DFT results

Q: What does r²SCAN give for CsSr2LaRu4Ir4Si4As4 (P4mm, No. 99)?
A: The computed E_gap is 0.00 eV.